V2NbMo (space group P4/mmm) by PBEsol (remark: without LO-TO splitting) => highest zone-center phonon frequency 283 cm-1